r2SCAN+rVV10 gives Mo<sub>3</sub>S<sub>4</sub>Te<sub>2</sub> [#8] a lattice constant a of 13.25 Å, a lattice constant b of 3.295 Å, a lattice constant c of 10.10 Å, a density of 6.052 g/cm³, a mean distance to the nearest neighbour of 2.472 Å and a β of the conventional cell of 123.3 °. MACE-MPA-0 (machine-learned potential) gives a bismuth-on-tungsten substitution (Bi<sub>W</sub>) in NbWMo<sub>6</sub> [#123] (1 in 4) a substitution energy of 2.59 eV. HSE12s predicts that Au substituting for Rh (5-fold site) in La2Rh3ZnSi4 [P-4m2] (1 in 12) has a density of states within about 0.4 eV of the Fermi level of 0.438 states/eV per atom. TASK gives a Cu3Au-type ZrPt<sub>3</sub>(111) slab (4.6 Å film) a density of states within about 0.2 eV of the Fermi level of 0.809 states/eV per atom.